With r²SCAN, we obtain for Ca2Pd3AuAl4 (No. 115) an average Bader charge of Ca of 1.44 e, an average Bader charge of Pd of -2.32 e, an average Bader charge of Au of -1.98 e and an average Bader charge of Al of 1.52 e.